Al3GaAsSb3 in Pmm2, no. 25 | r²SCAN | formation energy -0.31 eV atom⁻¹
Cu2HgPbSe4 in I-42m, no. 121 | r2SCAN+SOC | formation energy -0.27 eV atom⁻¹